PBEsol on HSE06 geometries gives Cl on O's site next to interstitial H in monoclinic ZrO2 [P21/c] (charge +1, spin 1/2, on the O site with 3 Zr at a mean 2.09 Å, about C1 symmetry, nucleus: Zr with 6 O at 2.11 to 2.27 Å and 1 Cl at 2.44 Å, with the most spin) (remark: hardly checked against measurements for such a metal; this charge is never the stable one; much of the isotropic part may be the PAW potential's error; the isotropic part is numerically unsure by about 3 MHz; the orbital term is left out, and may be large; the isotropic part lacks core polarization) an a_iso(⁹¹Zr) of 50.7 MHz.